Computed values

[r2SCAN+rVV10] α-cristobalite SiO2(101) slab bearing 4.9 single silanols (≡Si-OH) per square nanometer of surface, band of the umbrella of CH3 bonded to C (mixed with the wag of CH2 bonded to C and N; 3 modes per cell) at the reacting site after the step O-SiMe3* + SiH2(NEt2)2 → O-SiH2(NEt2)* + SiMe3(NEt2) (earlier: SiMe3(NMe2) binds at O-H and loses NMe2 as HNMe2), 1.6 nm² cell (remark: such values missed their lab check in r2SCAN+rVV10; the product may have lower forms): harmonic wavenumber (intensity-weighted mean) = 1401 cm-1